With PBE, we obtain for SbNb$_{2}$BiO$_{10}$ (space group No. 6) a calculated bandgap of 0.00 eV.